First-principles data

Calculations on antipolar orthorhombic (Pbca) Hf0.5Zr0.5O2 with Ce on 6.25% of the cation sites (clamped to the polar phase's (001) plane at +3% biaxial strain, in its own lowest orientation, one quasi-random Hf15Zr15Ce2O64 cell) with LDA (remark: not checked against measurements) yield a shortest lattice parameter of the pseudocubic cell of 4.869 Å, an intermediate pseudo-cubic cell parameter of 5.175 Å and a longest pseudocubic axis of 5.371 Å.
With GGA-PBEsol, we obtain for Hf$_{0.5}$Zr$_{0.5}$O$_2$:Zn (Pca2₁, 3.12% cation-site substitution, 1.56% of O sites vacant for charge balance) (Zr$_{16}$Hf$_{15}$ZnO$_{63}$ SQS supercell, one configuration, matched to the polar phase's (001) plane at 0% biaxial strain, own lowest-energy orientation) (remark: not checked against measurements) a shortest lattice parameter of the pseudocubic cell of 5.033 Å, an intermediate pseudo-cubic cell parameter of 5.069 Å and a longest pseudocubic axis of 5.236 Å.
Calculations on orthorhombic antipolar HfO$_2$ (space group No. 61, Pbca) containing titanium on 6.25% of its cation sites (Hf$_{30}$Ti$_2$O$_{64}$ SQS supercell, one configuration, matched to the polar phase's (001) plane at +1% biaxial strain, own lowest-energy orientation) with r2SCAN+rVV10 (remark: not checked against measurements) yield a shortest lattice parameter of the pseudocubic cell of 4.937 Å, an intermediate pseudo-cubic cell parameter of 5.048 Å and a longest pseudocubic axis of 5.274 Å.
Calculations on monoclinic P21/c ZrO$_2$ co-doped with Y (6.25%) and V (6.25%) on the cation sublattice (zero external stress, random alloy modelled by one Zr$_{28}$Y$_2$V$_2$O$_{64}$ SQS) with GGA-PBEsol (remark: not checked against measurements) yield a shortest lattice parameter of the pseudocubic cell of 5.121 Å, an intermediate pseudo-cubic cell parameter of 5.189 Å and a longest pseudocubic axis of 5.336 Å.
Calculations on Sn-doped polar orthorhombic ZrO$_2$ (Pca2₁) with Sn on 6.25% of cation sites (Zr$_{30}$Sn$_2$O$_{64}$ SQS supercell, one configuration, matched to the polar phase's (001) plane at 0% biaxial strain, own lowest-energy orientation) with r²SCAN (remark: not checked against measurements) yield a shortest lattice parameter of the pseudocubic cell of 5.068 Å, an intermediate pseudo-cubic cell parameter of 5.100 Å and a longest pseudocubic axis of 5.297 Å.
Calculations on antipolar o-HfO$_2$ (Pbca) with 6.25% of cation sites occupied by Al and 6.25% by Ta (Hf$_{28}$Al$_2$Ta$_2$O$_{64}$ SQS supercell, one configuration, matched to the polar phase's (001) plane at 0% biaxial strain, own lowest-energy orientation) with r²SCAN (remark: not checked against measurements) yield a shortest lattice parameter of the pseudocubic cell of 4.991 Å, an intermediate pseudo-cubic cell parameter of 5.016 Å and a longest pseudocubic axis of 5.256 Å.
Calculations on tetragonal (P42/nmc) HfO2 with Tm on 6.25% of the cation sites and compensating vacancies on 1.56% of the O sites (stress-free, one quasi-random Hf30Tm2O63 cell) with r2SCAN+rVV10 (remark: not checked against measurements) yield a shortest lattice parameter of the pseudocubic cell of 5.062 Å, an intermediate pseudo-cubic cell parameter of 5.068 Å and a longest pseudocubic axis of 5.151 Å.
With r2SCAN+rVV10, we obtain for Hf$_{0.5}$Zr$_{0.5}$O$_2$ + 6.25 at.% Er (cation basis), orthorhombic Pbca, antipolar, with 1.56% of O sites empty to balance the dopant charge (Hf$_{15}$Zr$_{15}$Er$_2$O$_{63}$ SQS supercell, one configuration, matched to the polar phase's (111) plane at +2% biaxial strain, own lowest-energy orientation) (remark: not checked against measurements) a shortest lattice parameter of the pseudocubic cell of 5.078 Å, an intermediate pseudo-cubic cell parameter of 5.132 Å and a longest pseudocubic axis of 5.288 Å.
With GGA-PBEsol, we obtain for tetragonal (P42/nmc) ZrO2 with Nd on 6.25% of the cation sites and compensating vacancies on 1.56% of the O sites (clamped to the polar phase's (111) plane at -2% biaxial strain, in its own lowest orientation, one quasi-random Zr30Nd2O63 cell) (remark: not checked against measurements) a shortest lattice parameter of the pseudocubic cell of 5.079 Å, an intermediate pseudo-cubic cell parameter of 5.109 Å and a longest pseudocubic axis of 5.163 Å.
With GGA-PBEsol, we obtain for antipolar o-ZrO$_2$ (Pbca) with 3.12% of cation sites occupied by Mg and 3.12% by W (zero external stress, random alloy modelled by one Zr$_{30}$MgWO$_{64}$ SQS) (remark: not checked against measurements) a shortest lattice parameter of the pseudocubic cell of 5.014 Å, an intermediate pseudo-cubic cell parameter of 5.066 Å and a longest pseudocubic axis of 5.237 Å.
With r²SCAN, we obtain for antipolar o-HfO$_2$ (Pbca) with 3.12% of cation sites occupied by Sr and 6.25% by Ta (zero external stress, random alloy modelled by one Hf$_{29}$Ta$_2$SrO$_{64}$ SQS) (remark: not checked against measurements) a shortest lattice parameter of the pseudocubic cell of 5.015 Å, an intermediate pseudo-cubic cell parameter of 5.074 Å and a longest pseudocubic axis of 5.236 Å.
Calculations on polar orthorhombic (Pca21) HfO2 with Sr on 6.25% of the cation sites and compensating vacancies on 3.12% of the O sites (clamped to the polar phase's (111) plane at 0% biaxial strain, in its own lowest orientation, one quasi-random Hf30Sr2O62 cell) with r2SCAN+rVV10 (remark: not checked against measurements) yield a shortest lattice parameter of the pseudocubic cell of 5.022 Å, an intermediate pseudo-cubic cell parameter of 5.095 Å and a longest pseudocubic axis of 5.257 Å.
Calculations on monoclinic (P21/c) Hf0.5Zr0.5O2 with Mg on 6.25% of the cation sites and Ta on 12.5% of the cation sites (stress-free, one quasi-random Hf13Zr13Ta4Mg2O64 cell) with LDA (remark: not checked against measurements) yield a shortest lattice parameter of the pseudocubic cell of 5.038 Å, an intermediate pseudo-cubic cell parameter of 5.133 Å and a longest pseudocubic axis of 5.208 Å.
With LDA, we obtain for ZrO$_2$ + 6.25 at.% Lu (cation basis), orthorhombic Pbca, antipolar, with 1.56% of O sites empty to balance the dopant charge (Zr$_{30}$Lu$_2$O$_{63}$ SQS supercell, one configuration, matched to the polar phase's (001) plane at 0% biaxial strain, own lowest-energy orientation) (remark: not checked against measurements) a shortest lattice parameter of the pseudocubic cell of 5.007 Å, an intermediate pseudo-cubic cell parameter of 5.026 Å and a longest pseudocubic axis of 5.215 Å.
Calculations on Sr-doped m-Hf$_{0.5}$Zr$_{0.5}$O$_2$ (P21/c), 6.25 cat% Sr, with 3.12% compensating O vacancies (Hf$_{15}$Zr$_{15}$Sr$_2$O$_{62}$ SQS supercell, one configuration, matched to the polar phase's (001) plane at +2% biaxial strain, own lowest-energy orientation) with LDA (remark: not checked against measurements) yield a shortest lattice parameter of the pseudocubic cell of 5.102 Å, an intermediate pseudo-cubic cell parameter of 5.113 Å and a longest pseudocubic axis of 5.324 Å.
Calculations on Hf$_{0.5}$Zr$_{0.5}$O$_2$ + 6.25 at.% Pr (cation basis), orthorhombic Pbca, antipolar, with 1.56% of O sites empty to balance the dopant charge (zero external stress, random alloy modelled by one Hf$_{15}$Zr$_{15}$Pr$_2$O$_{63}$ SQS) with r²SCAN (remark: not checked against measurements) yield a shortest lattice parameter of the pseudocubic cell of 5.053 Å, an intermediate pseudo-cubic cell parameter of 5.121 Å and a longest pseudocubic axis of 5.276 Å.
Calculations on barium and tungsten co-doped o-Hf$_{0.5}$Zr$_{0.5}$O$_2$ (Pbcn), dopant contents 3.12% Ba and 3.12% W of cation sites (zero external stress, random alloy modelled by one Hf$_{15}$Zr$_{15}$BaWO$_{64}$ SQS) with r²SCAN (remark: not checked against measurements) yield a shortest lattice parameter of the pseudocubic cell of 4.968 Å, an intermediate pseudo-cubic cell parameter of 5.234 Å and a longest pseudocubic axis of 5.730 Å.
With r2SCAN+rVV10, we obtain for HfO$_2$:Sc (Pca2₁, 12.5% cation-site substitution, 3.12% of O sites vacant for charge balance) (Hf$_{28}$Sc$_4$O$_{62}$ SQS supercell, one configuration, matched to the polar phase's (111) plane at -2% biaxial strain, own lowest-energy orientation) (remark: not checked against measurements) a shortest lattice parameter of the pseudocubic cell of 5.008 Å, an intermediate pseudo-cubic cell parameter of 5.034 Å and a longest pseudocubic axis of 5.157 Å.
Calculations on ZrO$_2$ + 12.5 at.% Sc (cation basis), orthorhombic Pbca, antipolar, with 3.12% of O sites empty to balance the dopant charge (Zr$_{28}$Sc$_4$O$_{62}$ SQS supercell, one configuration, matched to the polar phase's (111) plane at +2% biaxial strain, own lowest-energy orientation) with r2SCAN+rVV10 (remark: not checked against measurements) yield a shortest lattice parameter of the pseudocubic cell of 5.084 Å, an intermediate pseudo-cubic cell parameter of 5.141 Å and a longest pseudocubic axis of 5.264 Å.
Calculations on Hf$_{0.25}$Zr$_{0.75}$O$_2$ + 6.25 at.% La (cation basis), orthorhombic Pbca, antipolar, with 1.56% of O sites empty to balance the dopant charge (zero external stress, random alloy modelled by one Zr$_{23}$Hf$_7$La$_2$O$_{63}$ SQS) with LDA (remark: not checked against measurements) yield a shortest lattice parameter of the pseudocubic cell of 5.006 Å, an intermediate pseudo-cubic cell parameter of 5.067 Å and a longest pseudocubic axis of 5.229 Å.
Calculations on neodymium-doped tetragonal HfO$_2$ (space group P42/nmc) with Nd on 6.25% of its cation sites and compensating vacancies on 1.56% of its O sites (Hf$_{30}$Nd$_2$O$_{63}$ SQS supercell, one configuration, matched to the polar phase's (001) plane at 0% biaxial strain, own lowest-energy orientation) with r²SCAN (remark: not checked against measurements; the tetragonal cell is distorted, and is tetragonal only on average) yield a shortest lattice parameter of the pseudocubic cell of 5.054 Å, an intermediate pseudo-cubic cell parameter of 5.119 Å and a longest pseudocubic axis of 5.275 Å.
Calculations on Y/H co-doped o-HfO$_2$ (nonpolar Pbcn, Y on 6.25% of cation sites, H on 3.12% of anion sites) (zero external stress, random alloy modelled by one Hf$_{30}$Y$_2$O$_{62}$H$_2$ SQS) with GGA-PBEsol (remark: not checked against measurements) yield a shortest lattice parameter of the pseudocubic cell of 4.945 Å, an intermediate pseudo-cubic cell parameter of 5.196 Å and a longest pseudocubic axis of 5.679 Å.
With r2SCAN+rVV10, we obtain for the noncentrosymmetric orthorhombic Pca2₁ polymorph of Hf$_{0.5}$Zr$_{0.5}$O$_2$ (Hf$_{16}$Zr$_{16}$O$_{64}$ SQS supercell, one configuration, matched to the polar phase's (101) plane at +2% biaxial strain, own lowest-energy orientation) (remark: not checked against measurements) a shortest lattice parameter of the pseudocubic cell of 5.072 Å, an intermediate pseudo-cubic cell parameter of 5.141 Å and a longest pseudocubic axis of 5.260 Å.
With r²SCAN, we obtain for vacancy-compensated N-doped tetragonal HfO$_2$ (P42/nmc), with N on 3.12% of anion sites and vacancies on 1.56% of O sites (in-plane lattice fixed to that of the (001)-oriented polar phase under 0% biaxial strain, own lowest-energy orientation, Hf$_{32}$O$_{61}$N$_2$ supercell) (remark: not checked against measurements; the tetragonal cell is distorted, and is tetragonal only on average) a shortest lattice parameter of the pseudocubic cell of 5.032 Å, an intermediate pseudo-cubic cell parameter of 5.090 Å and a longest pseudocubic axis of 5.242 Å.
With GGA-PBEsol, we obtain for polar orthorhombic (Pca21) HfO2 with Sc on 6.25% of the cation sites and compensating vacancies on 1.56% of the O sites (clamped to the polar phase's (111) plane at -3% biaxial strain, in its own lowest orientation, one quasi-random Hf30Sc2O63 cell) (remark: not checked against measurements) a shortest lattice parameter of the pseudocubic cell of 4.973 Å, an intermediate pseudo-cubic cell parameter of 5.008 Å and a longest pseudocubic axis of 5.151 Å.
Calculations on ZrO$_2$, o-phase, Pbca, antipolar (epitaxially strained to the (011) plane of the polar phase at -2% biaxial strain, in its own lowest-energy orientation) with LDA (remark: not checked against measurements) yield a shortest lattice parameter of the pseudocubic cell of 4.999 Å, an intermediate pseudo-cubic cell parameter of 5.024 Å and a longest pseudocubic axis of 5.109 Å.
With LDA, we obtain for polar orthorhombic (Pca21) HfO2 with Lu on 6.25% of the cation sites and compensating vacancies on 1.56% of the O sites (clamped to the polar phase's (001) plane at 0% biaxial strain, in its own lowest orientation, one quasi-random Hf30Lu2O63 cell) (remark: not checked against measurements) a shortest lattice parameter of the pseudocubic cell of 4.987 Å, an intermediate pseudo-cubic cell parameter of 5.021 Å and a longest pseudocubic axis of 5.188 Å.
With r²SCAN, we obtain for HfO$_2$ + 12.5 at.% Pr (cation basis), orthorhombic Pbca, antipolar, with 3.12% of O sites empty to balance the dopant charge (zero external stress, random alloy modelled by one Hf$_{28}$Pr$_4$O$_{62}$ SQS) (remark: not checked against measurements) a shortest lattice parameter of the pseudocubic cell of 5.091 Å, an intermediate pseudo-cubic cell parameter of 5.156 Å and a longest pseudocubic axis of 5.258 Å.
Calculations on m-HfO$_2$ (P21/c) with 1.56% S on the anion sublattice (σ = 0, Hf$_{32}$O$_{63}$S supercell) with LDA (remark: not checked against measurements) yield a shortest lattice parameter of the pseudocubic cell of 5.053 Å, an intermediate pseudo-cubic cell parameter of 5.176 Å and a longest pseudocubic axis of 5.185 Å.
Calculations on antipolar o-HfO$_2$ (Pbca) with 6.25% of cation sites occupied by Mg and 6.25% by W (zero external stress, random alloy modelled by one Hf$_{28}$Mg$_2$W$_2$O$_{64}$ SQS) with r²SCAN (remark: not checked against measurements) yield a shortest lattice parameter of the pseudocubic cell of 4.987 Å, an intermediate pseudo-cubic cell parameter of 5.051 Å and a longest pseudocubic axis of 5.210 Å.
Calculations on antipolar orthorhombic (Pbca) HfO2 with Ho on 6.25% of the cation sites and compensating vacancies on 1.56% of the O sites (stress-free, one quasi-random Hf30Ho2O63 cell) with LDA (remark: not checked against measurements) yield a shortest lattice parameter of the pseudocubic cell of 4.979 Å, an intermediate pseudo-cubic cell parameter of 5.021 Å and a longest pseudocubic axis of 5.190 Å.
With HSE, we obtain for terbium-doped tetragonal Hf$_{0.5}$Zr$_{0.5}$O$_2$ (space group P42/nmc) with Tb on 6.25% of its cation sites and compensating vacancies on 1.56% of its O sites (zero external stress, random alloy modelled by one Hf$_{15}$Zr$_{15}$Tb$_2$O$_{63}$ SQS) (remark: not checked against measurements) a shortest lattice parameter of the pseudocubic cell of 5.087 Å, an intermediate pseudo-cubic cell parameter of 5.096 Å and a longest pseudocubic axis of 5.177 Å.